Computed values

GaN, In_{Ga}-Vac_{Ga}, charge 0, spin 3/2, about Cs symmetry, nucleus: N with 3 Ga at 1.92 to 1.93 Å, 3.61 Å from the atom with the most spin, mean of 2 alike
functional: PBEsol on HSE06 geometries
¹⁴N Fermi contact hyperfine constant: 8.44 MHz
¹⁴N dipolar HFCC A_dip (A∥ = A_iso + 2A_dip): 9.62 MHz
¹⁴N nuclear quadrupole coupling constant: 2.41 MHz
spin-up minus spin-down electron count in the atom's Voronoi cell: 0.646 electrons

AlN, Sc_{Al}-Vac_{N}, charge 0, spin 1/2, about Cs symmetry, nucleus: N with 4 Al at 1.87 to 1.89 Å, 3.62 Å from the atom with the most spin, mean of 2 alike
functional: PBEsol on HSE06 geometries
¹⁴N Fermi contact hyperfine constant: 18.9 MHz
¹⁴N dipolar HFCC A_dip (A∥ = A_iso + 2A_dip): 2.23 MHz
¹⁴N nuclear quadrupole coupling constant: -0.15 MHz
spin-up minus spin-down electron count in the atom's Voronoi cell: 0.053 electrons